Within r2SCAN, Fe-doped Σ3 (111)[1-10] symmetric tilt grain boundary in bcc Mo (Mo-site substitution at the site of greatest compression, GB area per solute 0.69 nm²) (remark: this method missed its lab check) is found to have a dopant or impurity segregation energy, bulk Mo substitutional site as zero (negative if trapped) of -0.83 eV.

Within PBEsol, Mn segregant at the Ti-terminated Mo(110)/TiN(111) coincidence interface (solute coverage 1 atom per 0.98 nm², 14:13 coincidence cell, 0.8° rotation, TiN strained 0.2% and -2.7%) (remark: not checked against measurements; an idealized interface, with no sites tried inside the TiN) is found to have a lowest segregation energy, referenced to a substitutional site in bulk Mo (negative values favour segregation) of -0.13 eV.